DFT results

| Formula | Symmetry | System | Functional | Result |
|---|---|---|---|---|
| Hf2CB | No. 129 | - | HSE06 | density of states within about 0.2 eV of the Fermi level 0.290 states/eV per atom |
| Ti2HfS3Se3 | No. 156 | - | rVV10 | density of states within about 0.2 eV of the Fermi level 0.207 states/eV per atom; shear modulus (Hill average) 23.50 GPa; Young's modulus (Hill average) 58.51 GPa; elastic constant C11 117.0 GPa; elastic constant C12 26.87 GPa; elastic constant C13 14.30 GPa |
| ordered TaVW0.5Mo0.5 | No. 99 | - | HISS | density of states within about 0.2 eV of the Fermi level 0.792 states/eV per atom |
| TaZr2Si6 | No. 21 | - | PBEsol+SOC | density of states within about 0.2 eV of the Fermi level 0.292 states/eV per atom |
| W2VCN2 | No. 5 | at 5 GPa | TASK | density of states within about 0.2 eV of the Fermi level 0.328 states/eV per atom |
| LiTe2S | No. 8 | - | rVV10 | density of states within about 0.2 eV of the Fermi level 0.363 states/eV per atom; mean Fermi velocity 3.870 10⁵ m/s |
| infinite-layer CuSrO2 | No. 123 | - | HSE06 | density of states within about 0.2 eV of the Fermi level 0.138 states/eV per atom |
| PtGe2 | No. 225 | on the lattice of PtSn2 | rev-vdW-DF2 | density of states within about 0.2 eV of the Fermi level 0.608 states/eV per atom |
| AuAsTe4 | No. 12 | - | optB86b-vdW | density of states within about 0.2 eV of the Fermi level 0.484 states/eV per atom |
| AlYAg | No. 194 | - | HSE06 | density of states within about 0.2 eV of the Fermi level 0.538 states/eV per atom; shear modulus (Hill average) 49.56 GPa; Young's modulus (Hill average) 121.8 GPa; elastic constant C11 165.4 GPa; elastic constant C12 49.20 GPa; elastic constant C13 42.38 GPa |
| NbN | No. 221 | on the lattice of NbO | PBEsol | density of states within about 0.2 eV of the Fermi level 0.797 states/eV per atom |
| PbCo2Mn | No. 225 | - | HSEsol | density of states within about 0.2 eV of the Fermi level 0.591 states/eV per atom; spin polarisation near the Fermi level -64.49 %; largest spin moment on one atom 4.114 μB |
| Pd5Al | C2/m | on the lattice of Pd5Sn | optB86b-vdW | density of states within about 0.2 eV of the Fermi level 0.894 states/eV per atom |
| TiMoGe2Si2 | Amm2 | +1% uniaxial strain along [001] | PBEsol | density of states within about 0.2 eV of the Fermi level 0.424 states/eV per atom; energy relative to the unstrained cell 1.346 meV/atom; uniaxial stress, positive in tension 3.051 GPa |
| Pd3Pt2 | No. 139 | +1.5% biaxial strain in the (110) plane | HSE06 | density of states within about 0.2 eV of the Fermi level 1.298 states/eV per atom; energy relative to the unstrained cell 1.616 meV/atom; mean in-plane stress, positive in tension 0.521 GPa |
| Lu2PdAl6 | P-3m1 | - | OFR2 | density of states within about 0.2 eV of the Fermi level 0.443 states/eV per atom |